amorphous oxide with a metal composition of In:Ga:Zn = 3:2:1, O atom (bonded to 3 In and 1 Zn at 2.09 to 2.39 Å), melt-quench model no. 6, without defects; LAK on r2SCAN geometries (remark: such values missed their lab check; a learned potential made the glass; the sign means little, as η is near 1); ¹⁷O quadrupolar coupling constant C_Q: -2.24 MHz
the reaction Mo(C6H6)(CO)3* + O* → Mo(CO)3* + cyclo[CH(O)CHCHCHCHCH]* on Mo(110) precovered with 9.1 O per nm², 1.75 nm² cell; harmonic transition-state theory on rev-vdW-DF2 (remark: this method missed its lab check on clean surfaces' barriers; the path's real top is probably higher; only an estimate, as no saddle converged; may be too fast, as any rise to the separated fragments isn't counted); log10 of the forward rate constant in s⁻¹ at 200 °C, per site at unit coverages: -33.3; log10 of the forward rate constant in s⁻¹ at 300 °C, per site at unit coverages: -25.2; log10 of the forward rate constant in s⁻¹ at 400 °C, per site at unit coverages: -19.5
HfZrO4 (HZO) in Pc, Al–Ti defect pair (Al_Hf–Ti_Hf), polar orthorhombic phase, Hf and Zr in alternate (001) planes, charge 0, spin 1/2, about C1 symmetry, nucleus: Zr with 7 O at 2.01 to 2.28 Å, 2.25 Å from the atom with the most spin; DD-PBE0 on HSE06 geometries (remark: a lower, rearranged state exists; the isotropic part is numerically unsure by about 3 MHz; the isotropic part lacks core polarization); isotropic hyperfine parameter a for zirconium-91: 5.02 MHz
reaction Ir(Me-amd)(CO)2* → Ir(Me-amd)(CO)* + CO* on Ir(111) precovered with 5.6 NH per nm², 1.61 nm² cell, Me-amd: N,N'-dimethylacetamidinate; harmonic transition-state theory on r2SCAN+rVV10//rev-vdW-DF2 (remark: the same calculation in rev-vdW-DF2 missed its lab check on clean surfaces' barriers; the layer has a lower arrangement that the search missed; the saddle has no imaginary mode on a rigid slab; the layer rearranges into a higher form than its reference, and a lower one may exist; the search may have missed a lower arrangement of the layer; may be too fast, as any rise to the separated fragments isn't counted); log10 of the forward rate constant in s⁻¹ at 200 °C: 8.3; log10 of the forward rate constant in s⁻¹ at 300 °C: 9.1; log10 of the forward rate constant in s⁻¹ at 400 °C: 9.7; log10(s_r) at 300 °C, with s_r the reactive sticking coefficient without blocking by the layer: 0.0